Simulation summary

Compound, Case, Theory, Remark, "ΔE_ads, reactive, from the gas phase (exothermic < 0) [eV]"
"SF6 adsorbed on Mo(110), with half a layer of O in threefold hollows (2×1)", "coverage 0.89 per nm², reacted: split into SF3 (on O) and 3 × F (on Mo), 3 S-F bonds opened", rev-vdW-DF2, not checked against measurements; other products may be lower, -4.38